crystal, space group, case, method, remark, result
Ni3CuInBi, #156, -, PBEsol, -, DOS near EF (about ±0.2 eV) 0.479 states/eV per atom
ZrTiVN3, #156, +2.4% biaxial strain in the (0001) plane, PBEsol, -, DOS near EF (about ±0.2 eV) 0.539 states/eV per atom; strain energy per atom 16.01 meV atom⁻¹; average in-plane stress (tensile positive) 10.29 GPa
Cu4Pd3Sn3, #156, -, PBEsol, doubtful, DOS near EF (about ±0.2 eV) 0.464 states/eV per atom
MgCd3O4, Pmmm, +1.5% biaxial strain in the (001) plane, AM05, -, DOS near EF (about ±0.2 eV) 0.090 states/eV per atom; strain energy per atom 4.202 meV atom⁻¹; average in-plane stress (tensile positive) 3.569 GPa